Computed values

Formula	System	Theory	Remark	Result
Pca2_1 ZrO2 (111) slab in vacuum (6 cation layers)	polar axis c, with 1 × (OH⁻ added on the positive face and H⁺ added on the negative face), doped with 1 La for Zr and 1 interstitial H per 46 Å² cell, dopants in the outermost cation layer at the polarization's negative face	one-shot HSE06 on r²SCAN+rVV10 orbitals and geometries	not checked against measurements; sensitive to the arrangement of H; the k-mesh can miss a band edge	ionization energy (IE) of the surface toward which the polarization points 7.30 eV; ionisation potential at the negatively polarised face 5.86 eV; electron affinity E_vac − EC on the side with positive bound polarization charge 2.13 eV; electron affinity E_vac − EC on the side with negative bound polarization charge 0.69 eV; calculated electronic band gap (counting any surface states) 5.16 eV
reaction Al(CH3CH(CH2)CH3)2(Me-amd)* → Al(CH3CH(CH2)CH3)2* + Me-amd* on Al-terminated Ni2Al3(10-11)	Me-amd: N,N'-dimethylacetamidinate	rev-vdW-DF2	this method missed its lab check	ETS − EIS, with the adsorbed reactant as initial state 0.36 eV; transition-state level on the energy profile, with the gas-phase reactant as zero -2.00 eV